[r2SCAN] orthorhombic Ga2 Ge1 La1 Pd1 in Imm2: hyperbolic spectral bandwidth Δ(ħω) = 0.08 eV, average interband dielectric loss factor ε″ over the 800–2500 nm band = 33
[r2SCAN+rVV10] tetragonal Bi1 Se4 Sr3 in I4/mmm: hyperbolic spectral bandwidth Δ(ħω) = 1.80 eV, average interband dielectric loss factor ε″ over the 800–2500 nm band = 0.18